Simulation summary

[DFT-LDA] zirconium diboride (ZrB2) (space group No. 164), nickel at the zirconium position, site fraction 1/18: density of states within about 0.4 eV of the Fermi energy = 0.166 states/eV per atom
[DFT (PBEsol)] Ni5Si (space group No. 59), neutral nickel monovacancy (site 2 of 3), 24-atom supercell: density of states within about 0.4 eV of the Fermi energy = 1.259 states/eV per atom, total spin moment m_s of the cell = 0.001 μB, maximum spin magnetic moment on a single atom = 0.000 μB
[DFT-LDA] TaMn4Ga (space group F-43m), neutral Ga-on-Mn antisite, 24-atom cell: density of states within about 0.4 eV of the Fermi energy = 1.222 states/eV per atom, spin polarization near E_F = 13.88 %, total spin moment m_s of the cell = 5.735 μB, maximum spin magnetic moment on a single atom = 0.551 μB
[r²SCAN+SOC] C2MoTi (space group No. 160), silicon at the carbon position (site 2 of 2), 7.14% Si-doped: density of states within about 0.4 eV of the Fermi energy = 0.127 states/eV per atom
[r²SCAN+D3(BJ)-ATM] N5NbTa2V2 (space group No. 156), neutral vanadium-on-tantalum antisite defect (site 1 of 2), 40-atom supercell: density of states within about 0.4 eV of the Fermi energy = 0.128 states/eV per atom
[MS-PBEl] Nb6S16SnW (space group No. 6) (remark: doubtful: the average over energy may be far from the value at the Fermi level itself, and can even change the other way): density of states within about 0.4 eV of the Fermi energy = 0.613 states/eV per atom
[vdW-DF3-opt1] N2SiSnTi4 (space group No. 187): density of states within about 0.4 eV of the Fermi energy = 0.580 states/eV per atom
[HSE06 hybrid DFT] Pt3Pd3Ge2Si (space group P-6), Ga substituting for Si, 25% Ga: density of states within about 0.4 eV of the Fermi energy = 0.189 states/eV per atom
[HSE06 hybrid DFT] dinickel germanide (Ni2Ge) (space group No. 194), platinum at the nickel position (14-fold site), site fraction 1/24: density of states within about 0.4 eV of the Fermi energy = 0.390 states/eV per atom
[DFT (PBEsol)] AlGe7Zr4 (space group No. 5), neutral aluminum-on-germanium antisite defect (site 5 of 5), 48-atom supercell (remark: doubtful: it relaxed to a cell whose proportions differ from the given one's by over 8%): density of states within about 0.4 eV of the Fermi energy = 0.239 states/eV per atom
[DFT-LDA] Ta3RhCo8 (space group P2/m): density of states within about 0.4 eV of the Fermi energy = 1.080 states/eV per atom
[DFT (PBEsol)] cubic Laves phase Ir2Tm, neutral thulium monovacancy, 24-atom supercell: density of states within about 0.4 eV of the Fermi energy = 2.699 states/eV per atom, spin polarization near E_F = -68.85 %, total spin moment m_s of the cell = 12.15 μB, maximum spin magnetic moment on a single atom = 1.508 μB
[r2SCAN meta-GGA] AlCu4Hf (space group No. 216), gold at the copper position, site fraction 1/16: density of states within about 0.4 eV of the Fermi energy = 0.416 states/eV per atom
[optB88-vdW] Zr2PdNi3In2 (space group P-4m2), neutral Zr-on-In antisite, 32-atom cell: density of states within about 0.4 eV of the Fermi energy = 0.687 states/eV per atom
[optPBE-vdW] AgAlMo5Ru (space group No. 25): density of states within about 0.4 eV of the Fermi energy = 0.640 states/eV per atom
[r2SCAN meta-GGA] FeCo2Ga (space group Fm-3m), Sb substituting for Fe, 1 in 8: density of states within about 0.4 eV of the Fermi energy = 0.384 states/eV per atom, spin polarization near E_F = -1.22 %, total spin moment m_s of the cell = 37.58 μB, maximum spin magnetic moment on a single atom = 2.950 μB
[r2SCAN meta-GGA] L12 Co3Ti (remark: doubtful): density of states within about 0.4 eV of the Fermi energy = 0.754 states/eV per atom, spin polarization near E_F = -87.88 %, maximum spin magnetic moment on a single atom = 1.310 μB
[BEEF-vdW] Co19Fe2Pd9 (space group No. 150), distant pair: density of states within about 0.4 eV of the Fermi energy = 1.004 states/eV per atom, spin polarization near E_F = -68.75 %, total spin moment m_s of the cell = 40.93 μB, maximum spin magnetic moment on a single atom = 2.944 μB
[r2SCAN meta-GGA] Cr2Pd9Sc (space group No. 123) (remark: not the ground state): density of states within about 0.4 eV of the Fermi energy = 1.001 states/eV per atom, spin polarization near E_F = 35.67 %, maximum spin magnetic moment on a single atom = 3.454 μB
[DFT (PBEsol)] TaW4MoN6 (space group P3m1), neutral W vacancy (site 1 of 4), 48-atom cell: density of states within about 0.4 eV of the Fermi energy = 0.572 states/eV per atom
[r2SCAN meta-GGA] CrNbPt6 (space group No. 123), vanadium at the chromium position, site fraction 1/4: density of states within about 0.4 eV of the Fermi energy = 0.665 states/eV per atom, spin polarization near E_F = 47.34 %, total spin moment m_s of the cell = 13.17 μB, maximum spin magnetic moment on a single atom = 3.625 μB
[r²SCAN+SOC] Cu2O5Ru (space group No. 12), neutral copper monovacancy (5-fold site), 32-atom supercell: density of states within about 0.4 eV of the Fermi energy = 0.547 states/eV per atom
[HSE06 hybrid DFT] ScNiZn3 (space group Pm-3m): density of states within about 0.4 eV of the Fermi energy = 0.431 states/eV per atom
[DFT (PBEsol)] scandium monotelluride (ScTe) (space group No. 194), tungsten at the scandium position, 25% W-doped: density of states within about 0.4 eV of the Fermi energy = 0.700 states/eV per atom